Calculated properties

Crystal & Space group & Functional & Net magnetic moment [μB/atom] \\
\hline
V$_{5}$Cu$_{4}$ & #69 & r2SCAN & 0.00 \\
Hf$_{2}$Zr$_{5}$B$_{4}$N$_{4}$ & #160 & r2SCAN & 0.00 \\
Zr$_{11}$N$_{12}$ & #166 & r2SCAN & 0.05 \\
Ni$_{5}$GaTe$_{2}$ & #139 & r2SCAN & 0.00 \\
Ga$_{38}$As$_{33}$ & #157 & r2SCAN+rVV10 & 0.00 \\
B$_{2}$SeS & #2 & HSE06 & 0.00 \\
InGa$_{3}$Te$_{4}$ & #14 & r2SCAN+rVV10 & 0.00 \\
Ba$_{2}$Fe$_{2}$SiO$_{7}$ & #4 & r2SCAN+U & 0.00 \\
KTi6N8 & P21/m & PBEsol & 0.00 \\
YCu$_{3}$Al$_{4}$O$_{12}$ & #204 & r2SCAN & 0.00 \\
CsTh$_{2}$P$_{3}$ & #164 & HSE06 & 0.00 \\
RbAg$_{2}$TaSe$_{4}$ & #23 & r2SCAN+rVV10 & 0.00 \\